First-principles data

crystal & symmetry & case & method & result \\
\hline
Rh1 S1 Sb1 & Pmn2$_1$ & lattice fixed to that of RhAsS & sX-LDA & computed direct band gap 1.182 eV \\
C$_5$H$_5$BO$_4$ & P2$_1$/c & under biaxial strain of -2.4% in the (001) plane & DD-RSH-CAM & computed direct band gap 5.268 eV \\
Cl6 Mg1 Ni2 & C2/m & - & PBEsol+SOC & total magnetic moment per atom 0.44 Bohr magnetons per atom \\
Cu1 K1 P1 Rb1 & P2$_1$/m & - & GGA-PBEsol & computed direct band gap 1.060 eV \\